Calculated properties

crystal, space group, theory, result
NdBi2O4Br, P4/mmm, DFT (r2SCAN), average Bader charge of Nd 2.26 e; average Bader charge of Bi 1.87 e; average Bader charge of O -1.32 e; average Bader charge of Br -0.72 e
Cs3NaCr2Br9, "P-3m1, No. 164", r2SCAN+U+rVV10, average Bader charge of Cs 0.85 e; average Bader charge of Na 0.87 e; average Bader charge of Cr 1.41 e; average Bader charge of Br -0.69 e
FeCoP2, "Pmc21, No. 26", DFT (r2SCAN), average Bader charge of Fe 0.37 e; average Bader charge of Co 0.22 e; average Bader charge of P -0.30 e
C20H17O2P, "Cc, No. 9", r2SCAN+rVV10, average Bader charge of C -0.09 e; average Bader charge of H 0.08 e; average Bader charge of P 3.20 e; average Bader charge of O -1.36 e
BaCuFeF7, "C2, No. 5", r2SCAN+U, average Bader charge of Ba 1.78 e; average Bader charge of Cu 1.45 e; average Bader charge of Fe 2.13 e; average Bader charge of F -0.77 e
K2CeGe2O6, "C2/m, No. 12", r2SCAN+U, average Bader charge of K 0.86 e; average Bader charge of Ce 2.48 e; average Bader charge of Ge 1.81 e; average Bader charge of O -1.30 e
Y8Pd2Ag, C2/m, DFT (r2SCAN), average Bader charge of Y 1.06 e; average Bader charge of Pd -2.96 e; average Bader charge of Ag -2.60 e
Sr3YSe4, "Cmmm, No. 65", r2SCAN+rVV10, average Bader charge of Sr 1.44 e; average Bader charge of Y 1.84 e; average Bader charge of Se -1.54 e